{"formula": "gallium antimonide", "case": "at 1 GPa", "xc": "PET-OMAD-S (machine-learned potential)", "volume [Å³/atom]": 28.0}
{"formula": "Cd₃Mg₂S₄Se", "sg": "R3m", "xc": "MACE-MPA-0 (machine-learned potential)", "formation energy [eV/atom]": -0.94}
{"formula": "SrRhSi", "sg": "P4/nmm", "xc": "PBEsol", "calculated band gap [eV]": 0.00}
{"formula": "TiW₃", "sg": "Immm", "case": "cell parameters taken from TiCr₃", "xc": "r2SCAN", "remark": "without LO-TO splitting", "highest zone-center phonon [cm-1]": 430}